First-principles data

Formula & Space group & System & Theory & Electronic DOS in a window of about ±0.4 eV centered on the Fermi energy [states/eV per atom] \\
\hline
vanadium aluminum nitride V$_{2}$AlN & R$\bar{3}$m, no. 166 & neutral N self-interstitial (N$_\text{i}$), simulation box of 28 atoms & HSEsol & 0.516 \\
anti-rutile dititanium nitride & - & neutral interstitial H (H$_\text{i}$), simulation box of 24 atoms & revTPSS & 0.476 \\